First-principles data

| Formula | Symmetry | System | Theory | Result |
|---|---|---|---|---|
| orthorhombic titanium disulfide | Cmce | - | HSE06 hybrid DFT | calculated minimum direct energy gap 1.04 eV |
| hexagonal TaAlB4 | P6/mmm | (0001) surface plane | r2SCAN meta-GGA | surface energy γ 1.32 J/m^2 |
| orthorhombic LiAg3Si2O6 | Pca21 | temperature: 150 | Boltzmann equation in r2SCAN+rVV10 | r2SCAN BTE lattice thermal conductivity at 150 K, averaged over x, y and z 1.55 W/mK; 150 K lattice thermal conductivity (LTC) in the lowest-κ direction from r2SCAN Boltzmann transport calculations 1.37 W/mK; ratio of maximum to minimum directional lattice thermal conductivity at 150 K from the Boltzmann transport equation with the r2SCAN functional 1.28; r2SCAN BTE mode-averaged phonon linewidth normalized by frequency at 150 K 2.36 %; off-diagonal fraction κ_OD/κ_L at 150 K (BTE, r2SCAN) 21.63 % |
| hexagonal Ge4Mo3N9 | P-6m2 | - | r2SCAN, from the optical spectrum | Drude plasma frequency 2.10 eV |